Computed values

Compound	System	Method	Remark	Mean cation Bader charge in cation plane 7 [e]	Mean cation Bader charge in cation plane 8 [e]
(001)-oriented polar orthorhombic Hf0.5Zr0.5O2 (space group Pca2_1) between short-circuited (110)-oriented molybdenum electrodes	8 cation planes thick, ordered alloy, bcc Mo strained to fit the film, single domain, polarization counted from cubic fluorite, with In in place of all the outermost cations and 1/2 O removed for each outermost cation at its top interface, polarized toward the top interface, planes counted from the interface that the polarization points away from	r2SCAN+rVV10	not checked against measurements; an interface reacted	2.66	1.09
ferroelectric Pca2_1 ZrO2(001) film sandwiched between Ti-terminated TiN(111) electrodes under short-circuit conditions	8 cation planes thick, rock-salt TiN strained to fit the film, abrupt single-domain model, polarization counted from cubic fluorite, with 1 O added for each outermost cation at its top interface, polarized toward the top interface, planes counted from the interface that the polarization points away from	r2SCAN+rVV10	not checked against measurements	2.64	2.49